First-principles data

Crystal  Case  Method  Remark  Result
hydroxylated (-111) surface of monoclinic HfO2 with 2.3 terminal OH/nm² and 2.3 bridging OH/nm²  band of the symmetric C-O stretch of O bonded to C and Hf (mixed with the C-C stretch of C bonded to C and two O; skeletal bend at C bonded to C and two O; one mode per cell) at the reacting site after the step OH* + CF3COOH → O2CCF3* + H2O, computational cell 1.3 nm² in area  r2SCAN+rVV10  the product may have lower forms  mean length of the stretching bonds 1.259 Å; Cartesian force constant between the bond's two atoms (along the bond) 45.4 eV/Å²; share of the named motion in the band 43 %
clean Si(111)-2×2 with adatoms  band of the Si-H stretch of SiH3 bonded to Si (one mode per cell) at the reacting site after the step Si2H6(g) → Si2H5* + H* (at an adatom and the nearest rest atom (bare Si and bare Si)), computational cell 1.5 nm² in area  DFT-PBEsol  the product may have lower forms  mean length of the stretching bonds 1.503 Å
clean AlN(10-10)  band of the N-H stretch of NH bonded to Al and N (one mode per cell) at the reacting site after the step N2H4(g) → N2H3* + H* (at two bonded surface atoms (bare Al and bare N)), 1.2 nm² cell  rev-vdW-DF2  the product may have lower forms  mean length of the stretching bonds 1.023 Å
(101) surface of α-cristobalite SiO2 with 4.9 NH2 groups per nm²  band of the N-H stretch of NH2 bonded to Hf and Si (the higher in wavenumber of 2 such; one mode per cell) at the reacting site after the step N-H* + HfCl4 → N-HfCl3* + HCl, computational cell 1.6 nm² in area  r2SCAN+rVV10  one of several forms of this termination; the product may have lower forms  mean length of the stretching bonds 1.016 Å; Cartesian force constant between the bond's two atoms (along the bond) 40.5 eV/Å²